Q: What does r2SCAN+rVV10 shifted to the HSE06 gap give for orthorhombic C3H4AgN3 (Pna2_1, no. 33)?
A: The static refractive index n(0) is 1.80, the electronic contribution to the dielectric constant is 3.23, the real part of the complex refractive index at 589 nm is 1.83, the double refraction at long wavelengths is 0.190, the 589 nm birefringence is 0.203 and the ν$_d$ is 39.